Simulation summary

DFT (LDA) run on HfZrS₂Se₂ in P2/m, isolated sheet, 1 layer thick finished: electron band mass = 0.35 mₑ
WC run on Pb3Hf2TiO9 in Cm (remark: doubtful) finished: electron band mass = 0.41 mₑ
DFT-PBEsol run on YScNb2O8 in P2 finished: electron band mass = 2.08 mₑ
DFT-r2SCAN run on GeCSi₁₀ in Cm finished: electron band mass = 0.31 mₑ
DFT-PBE run on beta-tin(IV) nitride in P6₃/m (remark: doubtful: the gap is so narrow that the bands may be inverted) finished: electron band mass = 0.10 mₑ
DFT-PBEsol run on barium strontium hafnium oxide BaSrHf₂O₆ in Fm3̄m finished: electron band mass = 0.46 mₑ
DFT-PBEsol run on InBGa4Al6Sb12 in Cm (remark: doubtful) finished: electron band mass = 0.07 mₑ
PW91 run on trimagnesium diarsenide in Pn3̄m finished: electron band mass = 0.08 mₑ
GLLB-SC run on Sn₂BiSb₃Te₈ in Cm, isolated sheet, 1 layer thick finished: electron band mass = 0.12 mₑ
DFT (LDA) run on ordered Sn₀.₂₅Ge₀.₇₅Se in P2₁/m, isolated sheet, 1 layer thick finished: electron band mass = 0.18 mₑ
DFT-PBE run on hafnium platinum sulfide HfPt₂S₆ in C2/m finished: electron band mass = 0.47 mₑ
DFT (LDA) run on SnSSe in P3m1, isolated sheet, thickness of 2 layers finished: electron band mass = 0.32 mₑ
DFT-PBE run on Sc₂In₂Al₃GaO₁₂ in R3 finished: electron band mass = 0.37 mₑ
r2SCAN+D3(BJ) run on hafnium zirconium titanium sulfide HfZrTiS₆ in R3 finished: electron band mass = 0.70 mₑ
DFT-PBE run on Sr3SnHfTiO9 in Amm2 (remark: doubtful) finished: electron band mass = 1.95 mₑ
DFT-PBE run on Li₄Ga₂AlInO₈ in C2 finished: electron band mass = 0.43 mₑ
DFT-PBE run on BeAgGaS3 in P-1 finished: electron band mass = 0.24 mₑ
rVV10 run on 3R-MoSe2 in R3m, sheet, 1 layer (remark: doubtful) finished: electron band mass = 0.58 mₑ
DFT-PBEsol run on LaYH₆O₆ in P6̄ finished: electron band mass = 0.54 mₑ
DFT (LDA) run on In₂SiGeO₇ in Cm finished: electron band mass = 0.31 mₑ
DFT-r2SCAN run on tantalum molybdenum oxide Ta₂MoO₈, isolated sheet finished: electron band mass = 1.19 mₑ
LDA (VWN) run on thallous oxide in R3̄m finished: electron band mass = 0.13 mₑ
r2SCAN+D3(BJ) run on lead tin oxide PbSn₃O₈ in Cmmm finished: electron band mass = 0.17 mₑ
DFT-PBE run on strontium lead titanium oxide SrPbTi₂O₆ in I4̄2m (remark: doubtful) finished: electron band mass = 0.66 mₑ